* tantalum boride (TaB2) (P6/mmm, no. 191), migration of the O interstitial, in the slowest direction, along [001]: r²SCAN + harmonic transition-state theory (remark: not checked against measurements; the real crystal is probably full of vacancies, unlike this ideal one; a lower path may have been missed; most of the impurity would be trapped at vacancies, so a measured diffusivity would be lower) log10 of the diffusivity in m²/s (100 °C) -24.6, log10 of the diffusivity in m²/s (400 °C) -16.4, log10 of the diffusivity in m²/s (800 °C) -12.5, activation energy of diffusion (Arrhenius slope at 400 °C) 1.37 eV, log10 of the diffusion prefactor D0 in m²/s (400 °C) -6.1
* Si–O bond cleavage in Si(OSiH3)F2-OSiH3 (a cluster model of SiO2) by F⁻ in aqueous solution, 6 further explicit waters, etchant at 1 mol/L, associative path: PBE0-D3(BJ)/SMD//B3LYP-D4 (remark: this method missed its lab check) Gibbs energy of the fourth transition state relative to the separated reactants (H transfer, 25 °C) 26.3 kJ/mol, Gibbs energy of the fourth intermediate relative to the separated reactants (adduct, 25 °C) 30.7 kJ/mol, Gibbs energy of the fifth transition state relative to the separated reactants (Si-O breaks, 25 °C) 35.6 kJ/mol, Gibbs energy of the product complex relative to the separated reactants (25 °C) -3.8 kJ/mol
* splitting of surface-bound Al(CH3)2Cl into surface-bound Al(CH3)2 and Cl on the Al/Ni-terminated (110) face of NiAl already carrying 22.4 adsorbed nickel atoms per square nanometer, 0.94 nm² cell: optB88-vdW//rev-vdW-DF2 (remark: the same calculation in rev-vdW-DF2 missed its lab check on clean surfaces' barriers; the surface itself rearranges; the program warned about an electronic state; the layer rearranges into a higher form than its reference, and a lower one may exist) activation barrier from the adsorbed reactant 0.49 eV
* the gas-phase ion-pair formation e⁻ + LaCl2(NEtMe) → LaCl(NEtMe)⁺ + Cl⁻ + e⁻: CCSD(T)//ωB97X-D3(BJ) (remark: not checked against measurements) thermochemical threshold energy at 0 K 6.91 eV
* gas-phase reaction MoCl2I2 + HI → MoClI3 + HCl: ωB97X-D3(BJ) activation entropy at 298 K and 1 bar (from separated reactants, triplet path) -150.8 J/(mol K), zero-point contribution to the activation enthalpy (from separated reactants, triplet path) 0.8 kJ/mol
* bare Mo(110), band of the umbrella of CH3 bonded to C (mixed with the antisymmetric deformation of CH3 bonded to C; the lower in wavenumber of 2 such; 2 modes per cell) at the reacting site after the step ZnEt2 → ZnEt* + Et*, 1.1 nm² cell: r²SCAN+rVV10 (remark: such values missed their lab check in r2SCAN+rVV10; the product may have lower forms) harmonic wavenumber of the band's lowest mode 1388 cm-1, harmonic wavenumber of the band's highest mode 1419 cm-1
* H-terminated Si(100)-(2×1) (one H per dimer atom), band of the Si-H stretch of SiH bonded to three Si (the highest in wavenumber of 3 such; one mode per cell) at the reacting site after the step Si-H* + Ir(acac)3 → Si-Ir(acac)2* + Hacac, 1.2 nm² cell: GGA-PBEsol (remark: the product may have lower forms) harmonic wavenumber 2157 cm-1
* (-111)-oriented β-ZrF4 surface, reaction Zr* + 4 F* + 3 Ga(NMe2)3(g) → Zr vacancy + ZrF(NMe2)3(g) + 3 GaF(NMe2)2(g) at a top Zr atom (originally bonded to 6 F), 1.80 nm² cell: RPBE//r²SCAN+rVV10 (remark: r2SCAN+rVV10 missed its lab check on which materials etch) overall reaction energy per atom removed 1.63 eV
* non-crystalline In-Zn oxide of metal composition In:Zn = 1:2, O atom (neighbours Zn at 1.90 Å (which has 4 O), Zn at 1.98 Å (4 O), Zn at 2.22 Å (4 O), In at 2.32 Å (6 O)), defect-free, quenched sample 7: r2SCAN meta-GGA (remark: not checked against measurements; a learned potential made the glass) initial-state O 1s binding-energy shift (relative to its element's mean in the defect-free film) 0.42 eV
* clean amorphous InGaZnO4, C atom (in C2H6N; bonded to 3 H and N; one of 2 alike) of reacted Ti(NMe2)4 (split into C6H18N3Ti (on O and Zn) and C2H6N (on Ga)), coverage 0.86 per nm²: r²SCAN ΔSCF on r²SCAN+rVV10 geometries (remark: not checked against measurements; one small patch, and a learned potential made the glass; other products may be lower) core-level C 1s binding-energy shift (relative to C bonded to 3 H and N in gaseous Ti(NMe2)4, a mean over 8 such atoms) 0.24 eV, initial-state part of the C 1s shift (relative to C bonded to 3 H and N in gaseous Ti(NMe2)4, a mean over 8 such atoms) 1.25 eV, final-state (screening) part of the C 1s shift (relative to C bonded to 3 H and N in gaseous Ti(NMe2)4, a mean over 8 such atoms) -1.01 eV
* a shorted capacitor of tetragonal (P4mm) PbTiO3 (001) on SrO-ended SrRuO3(001) and under Pd(001), 17 cation planes thick, ending in TiO2, cubic perovskite SrRuO3 and fcc Pd strained to fit the film, abrupt single-domain model, polarized toward the top interface, at the interface that the polarization points away from: r²SCAN+rVV10 (remark: not checked against measurements) areal density of contacts from the film's Ti to the electrode's O 6.6 per nm², shortest length of contacts from the film's Ti to the electrode's O 2.10 Å, mean length of contacts from the film's Ti to the electrode's O 2.10 Å, areal density of contacts from the film's O to the electrode's Sr 26.6 per nm², shortest length of contacts from the film's O to the electrode's Sr 2.62 Å, mean length of contacts from the film's O to the electrode's Sr 2.62 Å
* amorphous SiO2 with 1.4 free OH per nm², reaction Si(hfac)3* + Hhfac(g) → Si(hfac)4* + H* (on O) at a top Si atom (originally bonded to 4 O), 1.45 nm² cell: RPBE//r²SCAN+rVV10 (remark: not checked against measurements; a state is an ion pair, not a neutral adsorbed molecule; a state may be metastable; another Si also takes a fifth neighbour, which the equation doesn't show; crowded by its periodic images; one patch of a glass that a learned potential made; the site is in a strained three-membered ring; the surface is metastable, as it has a lower form) reaction energy of the ligand's uptake 1.41 eV
* alpha-Al2O3 (R-3c, no. 167), Ca replacing Al adjacent to F replacing O, charge +2, spin 1, about C1 symmetry, nucleus: Al with 6 O at 1.80 to 2.15 Å, 2.15 Å from the atom with the most spin: PBEsol on HSE06 geometries (remark: the isotropic part lacks core polarization) isotropic ²⁷Al hyperfine coupling a -7.08 MHz, axial ²⁷Al hyperfine coupling b (A∥ = a + 2b) 0.07 MHz
* (Na, Nb) co-substituted perovskite CaTiO3 (4 Na on Ca sites and 4 Nb on Ti sites per 8 formula units), one quasi-random cell, stress-free, space group P1, pseudocubic axes a ≤ b ≤ c: r²SCAN+rVV10 (remark: this method missed its lab check; the perovskite cell's tilts and polarity may come from its cation order; the cell is polar, so this may be a frozen ferroelectric's response; its force constants are noisier than usual) soft-mode frequency along a 74 cm-1, soft-mode frequency along b 67 cm-1, soft-mode frequency along c 39 cm-1, soft-mode share of the ionic permittivity along a 0.11, soft-mode share of the ionic permittivity along b 0.26, soft-mode share of the ionic permittivity along c 0.24
* Ge dangling bond backed by two Si and one Ge near the interface of SiO2 on relaxed Si0.75Ge0.25(001), 0.9 Å into the Si0.75Ge0.25 from interface 1, total charge +1, reaction: Ge-H → bare Ge + H in a nearby bond: r²SCAN + transition-state theory with a kT/h prefactor (remark: one path at one site in one model; the products have a lower arrangement; the same calculation in HSE06 missed its lab check) log10 of the zero-point-corrected reverse rate per second (at 125 °C) 9.9, log10 of the zero-point-corrected reverse rate per second (at 400 °C) 11.4
* non-crystalline Ga-Zn oxide of metal composition Ga:Zn = 2:1, Zn atom (bonded to 4 O; 3.07 Å from the defect) at interstitial H (charge -1; as a hydroxyl; nearest metals Ga at 2.4 Å, Zn at 2.5 Å, Zn at 3.1 Å, Ga at 3.1 Å and Zn at 3.2 Å): r2SCAN meta-GGA (remark: not checked against measurements; a learned potential made the glass; it may ionize in a larger cell; metals trap two of the electrons; without the cell's charged background, about 0.2 eV higher per unit of positive charge; with the core hole its sign may differ) initial-state Zn 1s binding-energy shift (relative to its element's mean in the defect-free film) 0.07 eV, initial-state Zn 1s binding-energy shift (relative to the same atom without the defect) -0.39 eV
* aqueous Si(OH)2F-OSi(OH)3 + HF2⁻ reaction (Si–O cleavage, SiO2 cluster model), 6 further explicit waters, etchant at 1 mol/L, an alternative to the lowest path found, associative path: PBE0-D3(BJ)/SMD//B3LYP-D4 (remark: this method missed its lab check) Gibbs energy barrier at 25 °C (largest rise from the reactants or any minimum reached first) 52.5 kJ/mol
* the reaction CoH(PF3)4* → CoH(PF3)3* + PF3* on Si-terminated CoSi2(111) precovered with 6.1 Co per nm², 1.49 nm² cell: rev-vdW-DF2 (remark: this method missed its lab check on clean surfaces' barriers; an adsorbed state may be short-lived; the program warned about an electronic state; no saddle, as the path falls straight to the products; further bonds break past the saddle; the top lies below the separated reactants or products) energy of the proposed path's top above the adsorbed reactant -0.01 eV
* W substituting for one Mo atom at a depth of 2.4 Å in Si-terminated hexagonal MoSi2(10-11): rev-vdW-DF2 distance from W to the nearest Mo 3.10 Å
* zinc-blende AlSb, Re replacing Al: r²SCAN+rVV10 distance from the Re atom to its nearest neighbour, Sb (charge +2) 2.62 Å, displacement of the Re atom from the lattice site (charge +2) 0.08 Å, distance from the Re atom to its nearest neighbour, Sb (charge 0) 2.60 Å, displacement of the Re atom from the lattice site (charge 0) 0.03 Å, distance from the Re atom to its nearest neighbour, Sb (charge -1) 2.59 Å, displacement of the Re atom from the lattice site (charge -1) 0.12 Å
* niobium at the coincidence interface joining Ru(0001) to β-Si3N4(0001), one solute atom per 1.58 nm², matched at 25:3 surface cells, rotated by 30°, Si3N4 strained by 2.6% and 2.6%: r2SCAN meta-GGA (remark: not checked against measurements; an idealized interface, with no sites tried inside the Si3N4; the fracture surfaces are metastable; includes a transfer of charge that parted faces wouldn't have) free-surface segregation energy from a substitutional site in bulk Ru (negative if bound) (solute on the Si3N4 fracture surface) 0.46 eV
* originally adsorbate-free amorphous HfO2 following an uptake of 10.0 HCl per nm², 1.20 nm² cell: r²SCAN+rVV10 (remark: a rebuilt layer, which a real surface needn't reach; from a provisional projection; one patch of a glass that a learned potential made) mean ICOHP of the intact back bonds to Hf after the modification (surface O bonded to 1 H of the added atoms) -4.36 eV
* ZrSiO4 (I41/amd), B on Zr's site: DD-RSH-CAM (remark: a charge may not be stable; this method missed its lab check on levels) zero phonon line (electron capture at charge 0) 5.56 eV, relaxation energy (electron capture at charge 0) 1.64 eV, mean phonon energy (electron capture at charge 0) 83 meV, lower bound on the Huang Rhys factor (electron capture at charge 0) 19.8, classical barrier to nonradiative capture (electron capture at charge 0) 2.34 eV, emission peak if radiative (electron capture at charge 0) 3.92 eV
* amorphous 3:2:1 indium-gallium-zinc oxide, Zn atom (bonded to 5 O; 3.13 Å from the defect) at interstitial H (charge -1; as H on metal; nearest metals In at 1.8 Å, Zn at 2.1 Å, Ga at 2.7 Å, Zn at 3.1 Å and Ga at 3.5 Å): r2SCAN meta-GGA (remark: not checked against measurements; a learned potential made the glass; usually not the lowest form at this charge; without the cell's charged background, about 0.2 eV higher per unit of positive charge; with the core hole its sign may differ) initial-state Zn 1s binding-energy shift (relative to its element's mean in the defect-free film) -0.31 eV, initial-state Zn 1s binding-energy shift (relative to the same atom without the defect) -0.09 eV
* lone Re ad-atom on Co(0001): transition-state theory on r²SCAN+rVV10 with RPBE's prefactor (remark: this method missed its lab check on barriers; only a scale, as the barrier is under 3 kT) rate per path of hopping in the easiest direction (400 °C) 2.4e+11 s⁻¹
* non-crystalline Ga-Zn oxide of metal composition Ga:Zn = 1:5, Zn atom (neighbours O at 1.93, 2.08 and 2.09 Å; H at 1.63 and 2.19 Å; nearest metal Zn at 2.72 Å; 1.63 Å from the defect) at an O vacancy holding two H (charge 0; as two H on metals; the missing O was bonded to 4 Zn; nearest metals Zn at 2.0 Å, Zn at 2.1 Å, Zn at 2.4 Å, Zn at 2.8 Å and Zn at 2.9 Å): HSE06 on r²SCAN geometries (remark: such values missed their lab check; a learned potential made the glass; includes a lasting rearrangement of the glass) quadrupole coupling C_Q of ⁶⁷Zn -23.0 MHz, field-gradient asymmetry η 0.75
* breaking of the Al-O bond in a cluster model of Al2O3, AlF2(H2O)-OAl(OH)2(H2O), by aqueous H2O2 along a pathway that preserves the latter's O-O bond, 3 further explicit waters, etchant at 1 mol/L, a path on which the metal first binds the new group: r²SCAN-D4/SMD//B3LYP-D4 (remark: this method missed its lab check; the metal has fewer neighbors than in many solids, so may react far more easily than its film; the metal may hold too few waters; ωB97M-V's barriers on metals are below measured ones; forms with a further bridge, which can be much lower, were left out) Gibbs energy barrier at 25 °C (largest rise from the reactants or any minimum reached first) 55.6 kJ/mol, log10 of the Eyring rate per bond in s⁻¹ (25 °C, 1 mol/L of etchant) 3.1
* SiICH3* → CH3* + SiI* on Si/Ti-terminated Ti5Si3(0001): RPBE//rev-vdW-DF2 (remark: not checked against measurements; the program warned about an electronic state) reaction energy (each species adsorbed separately) -0.09 eV
* clean aluminum (111) surface, ordered monolayer of the phosphonic acid C12H24F3O3P (R-PO(OH)2 → RPO3H* + ½ H2, R = 12,12,12-trifluorododecyl): optB88-vdW on rev-vdW-DF2 geometries (remark: not checked against measurements; a thicker slab binds a little more weakly; a small difference, which magnifies errors) reaction energy per added molecule (on going from 3.63 to 4.15 per nm², negative if favourable) -3.9 eV, reaction energy per added molecule (on going from 4.15 to 4.84 per nm², negative if favourable) -3.6 eV
* h-BN-like GaN with 8.33% In substitution on the cation sublattice, layers constrained to be planar, clamped to the wurtzite phase's (0001) plane at +3% biaxial strain, one quasi-random Ga44In4N48 cell: HSE06 on r²SCAN+rVV10 geometries (remark: this method missed its lab check) calculated band gap (counting any defect levels) 2.61 eV
* the reaction SiCl4* → SiCl3* + Cl* on Si-terminated NbSi2(10-12) precovered with 6.5 CH3 per nm², 1.53 nm² cell: RPBE//rev-vdW-DF2 (remark: the barrier may be too high, as the path starts above the reactants' lowest state; the surface itself rearranges; may include a further rebuilding of the surface; the barrier may be too low, as DFT didn't follow the whole path) energy of the transition state relative to the gas-phase reactant 2.16 eV
* amorphous 2:3:1 indium-gallium-zinc oxide, O atom (bonded to 2 In, 1 Ga and 1 Zn; 3.13 Å from the defect) at an O vacancy (charge 0; the missing O was bonded to 3 In and 1 Ga; nearest metals In at 1.7 Å, In at 2.3 Å, Ga at 2.5 Å, Ga at 2.8 Å and In at 2.8 Å): r2SCAN meta-GGA (remark: not checked against measurements; a learned potential made the glass; with the core hole its sign may differ) initial-state O 1s binding-energy shift (relative to its element's mean in the defect-free film) 0.30 eV, initial-state O 1s binding-energy shift (relative to the same atom without the defect) 0.14 eV